Calculated properties

Within RPBE ΔSCF on r2SCAN+rVV10 geometries, a C atom (in C2H5; bonded to 3 H and C) of reacted AlEt3 (split into C4H10Al (on Ir and O) and C2H5 (on O)) on Ir(111)-(2×2) with 0.25 ML of O in fcc sites (surface coverage 0.98 nm⁻²) (remark: not checked against measurements; other products may be lower) is found to have a core-level C 1s binding-energy shift (relative to C bonded to 3 H and C in gaseous AlEt3, after adding the adsorbate-free surface's work function) of -0.70 eV.
Within r2SCAN ΔSCF on r2SCAN+rVV10 geometries, a C atom (bonded to H, 2 C and Hf; one of 10 alike) of intact adsorbed HfCp2Cl2 on bare (111)-oriented copper surface (surface coverage 1.14 nm⁻²) (remark: not checked against measurements) is found to have a core-level C 1s binding-energy shift (relative to C bonded to H, 2 C and Hf in gaseous HfCp2Cl2, after adding the adsorbate-free surface's work function) of -0.84 eV, an initial-state part of the C 1s shift (relative to C bonded to H, 2 C and Hf in gaseous HfCp2Cl2, after adding the adsorbate-free surface's work function) of 0.79 eV and a final-state (screening) part of the C 1s shift (relative to C bonded to H, 2 C and Hf in gaseous HfCp2Cl2, after adding the adsorbate-free surface's work function) of -1.63 eV.
A C atom (bonded to 3 H and Si; one of 3 alike) of intact adsorbed SiMe3(OH) on bare Si(100) in the p(2×2) buckled-dimer reconstruction (surface coverage 0.85 nm⁻²) was studied in r2SCAN ΔSCF on r2SCAN+rVV10 geometries (remark: not checked against measurements; at best metastable, as a reacted form is lower), where its core-level C 1s binding-energy shift (relative to C bonded to 3 H and Si in gaseous SiMe3(OH)) equals -0.10 eV, its initial-state part of the C 1s shift (relative to C bonded to 3 H and Si in gaseous SiMe3(OH)) equals 1.42 eV and its final-state (screening) part of the C 1s shift (relative to C bonded to 3 H and Si in gaseous SiMe3(OH)) equals -1.52 eV.
A C atom (in a molecule with no bond to the surface; bonded to 2 H and 2 C; one of 2 alike) of intact adsorbed 3-hexyne on α-cristobalite SiO2(101) with 4.9 single silanols per nm² (coverage 0.61 per nm²) was studied in HSE06 ΔSCF on r2SCAN+rVV10 geometries (remark: not checked against measurements), where its core-level C 1s binding-energy shift (relative to C bonded to 2 H and 2 C in gaseous hexyne) equals -0.32 eV.